* Mn on W's site in free-standing monolayer 2H-WS2: rev-vdW-DF2 (remark: its spin or shape changed in this method; such values missed their lab check) (+1/0) CTL above the VBM 0.62 eV, donor ionization energy (+1/0) 1.25 eV, charge-state transition energy E(+1/0) on the absolute vacuum scale -5.31 eV, acceptor ionization energy (0/-1) 1.59 eV, (0/-1) CTL below the CBM 0.27 eV, charge-state transition energy E(0/-1) on the absolute vacuum scale -4.34 eV
* GeSi3 in P-4m2, #115, La_{Si} center, ordered alloy, Wyckoff position 2g with 2 Si and 2 Ge neighbors at an average distance of 2.38 Å: G₀W₀@r2SCAN + r2SCAN relaxation energies (remark: less sure for a partly filled d or f shell; a charge may not be stable; not converged with the cell's size; not checked against measurements) (+1/0) CTL above the VBM 0.42 eV, acceptor ionization energy (0/-1) 0.64 eV
* 2H-Se2W in P63/mmc, #194, Ti_{W} center: G₀W₀@r2SCAN + r2SCAN+rVV10 relaxation energies (remark: less sure for a partly filled d or f shell; a lower state may be missing; not converged with the cell's size; not checked against measurements) acceptor ionization energy (0/-1) 0.34 eV
* zinc blende CSi, V_{C} center, most stable geometry for each charge state: r²SCAN (remark: not checked against measurements) (+1/0) CTL above the VBM 1.50 eV, d(ET − EV)/dp, +1/0 level -5 meV/GPa, pressure coefficient of the energy separation from the (+1/0) level up to the CBM 3 meV/GPa
* Ru_Mo defect in a free-standing 2H-MoS2 monolayer: rev-vdW-DF2 (remark: such values missed their lab check) (+2/+1) CTL above the VBM -0.15 eV, (+2/+1) CTL below the CBM 1.88 eV, charge-state transition energy E(+2/+1) on the absolute vacuum scale -6.31 eV, (+1/0) CTL above the VBM 0.66 eV, donor ionization energy (+1/0) 1.07 eV, charge-state transition energy E(+1/0) on the absolute vacuum scale -5.50 eV
* monoclinic O2Zr, O_{i}-H_{i} associate, most stable geometry for each charge state: r²SCAN (remark: not checked against measurements) (+1/-1) CTL above the VBM 1.28 eV, d(ET − EV)/dp, +1/-1 level 11 meV/GPa, pressure coefficient of the energy separation from the (+1/-1) level up to the CBM -10 meV/GPa
* interstitial O in amorphous Ga-Zn-O with an Ga/Zn atomic ratio of 5/1, site that at defect charge 0 hosts a peroxo group, with two O–Ga bonds of 1.94 and 2.03 Å from one O and two of 1.91 and 2.08 Å from the other: HSE06 (relaxed in HSE06) (remark: a learned potential made the glass; not checked against measurements, and a related check on crystals missed; one site in one model) (0/-2) CTL above the VBM 1.52 eV
* AlN, V_{Al}-Be_{Al} associate, total magnetic moment 1 μB for q = +1 and 0 μB for q = 0, metastable configuration at q = 0: HSE06 (remark: the same atoms are lower as another defect) (+1/0) CTL above the VBM 1.55 eV, donor ionization energy (+1/0) 4.05 eV
* baddeleyite-type HfO2, Si_{Hf} center: G₀W₀@r2SCAN + r2SCAN relaxation energies (remark: the carriers may be the host's own; a charge may not be stable; the host's gap may be too narrow; the carriers probably lie mostly on the host's atoms; not converged with the cell's size; not checked against measurements) (+4/+3) CTL above the VBM 0.82 eV
* wurtzite BeO, F_{i} center: r2SCAN with HSE06 band edges (remark: a lower state may be missing; the host's gap may be too narrow; the carriers probably lie mostly on the host's atoms) (+1/-1) CTL above the VBM 3.31 eV, (+1/-1) CTL below the CBM 6.26 eV
* β-MoSi2 in P6222, interstitial P: r2SCAN with HSE06 band edges + a hydrogenic model with r2SCAN's band mass (remark: an unsure finite-size correction; a lower state may be missing; this method missed its lab check) acceptor ionization energy (0/-1) 0.00 eV, (0/-1) CTL below the CBM 0.54 eV
* GaN, Nb_{Ga} center, μ_tot(q = +1) = 1 μB, μ_tot(q = 0) = 2 μB: HISS (remark: this method missed its lab check) (+1/0) CTL above the VBM 3.29 eV, donor ionization energy (+1/0) 0.77 eV
* A-La2O3, Ru_{i} center: r2SCAN with HSE06 band edges (remark: a lower state may be missing; less sure for a partly filled d or f shell; r2SCAN misplaces the host's 4f levels; an unsure finite-size correction; a charge may not be stable; the host's gap may be too narrow) (+5/+4) CTL above the VBM 1.00 eV, (+5/+4) CTL below the CBM 4.29 eV, (+4/+3) CTL above the VBM 1.17 eV, (+4/+3) CTL below the CBM 4.11 eV
* romarchite (OSn), Nb_{Sn} center: DD-RSH-CAM + a hydrogenic model with r2SCAN's band mass (remark: an unsure finite-size correction; less sure for a partly filled d or f shell; the host's gap may be too wide; this method missed its lab check) (+1/0) CTL above the VBM 0.49 eV, donor ionization energy (+1/0) 0.01 eV
* zinc blende BN, Zn_{i} center: G₀W₀@r2SCAN + r2SCAN relaxation energies (remark: a lower state may be missing; the guest may have taken a host atom's site; the host's gap may be too narrow; not converged with the cell's size; not checked against measurements) (+2/0) CTL above the VBM 3.43 eV
* alpha-As2Te3 in C2/m, C on As's site, on the 4i site with 3 Te neighbours at a mean 2.67 Å: G₀W₀@r2SCAN + r2SCAN+rVV10 relaxation energies (remark: a lower state may be missing; spin-orbit coupling matters here, and is left out; not converged with the cell's size; not checked against measurements) (+1/0) CTL above the VBM 0.50 eV